First-principles data

amorphous InGaZnO4 (a-InGaZnO4), In atom (bonded to 6 O; 3.19 Å from the defect) at an O vacancy (charge 0; the missing O was bonded to 1 In and 3 Zn; nearest metals In at 1.6 Å, Zn at 1.8 Å, Zn at 2.2 Å, Zn at 2.6 Å and In at 3.2 Å); HSE06 on r²SCAN geometries (remark: such values missed their lab check, which had only other elements; a learned potential made the glass); C_Q(¹¹⁵In) -212 MHz